Calculated properties

We ran r2SCAN on Br on O's site in HfO2 (Pca21) (on the 4a site with 3 Hf + 1 O neighbours at a mean 2.21 Å) (remark: this charge state isn't settled) and found that its d_min(Br–Hf), q = -1 is 2.46 Å, its bromine displacement from the lattice site in the -1 charge state is 0.30 Å, its d_min(Br–Hf), q = -2 is 2.48 Å, its bromine displacement from the lattice site in the -2 charge state is 0.28 Å, its d_min(Br–Hf), q = -3 is 2.47 Å and its bromine displacement from the lattice site in the -3 charge state is 0.30 Å.